| Crystal | Case | Theory | Remark | Fermi level below the valence band edge [eV] | Fermi level below the conduction band edge [eV] |
|---|---|---|---|---|---|
| GaP:C (F-43m, [C] = 1.5×10²¹ cm⁻³, 6.25% of the P sublattice) | neutral dopants arranged periodically, fixed undoped r2SCAN cell, without spin-orbit interaction | LAK on r²SCAN geometries | not checked against measurements | 0.308 | 2.553 |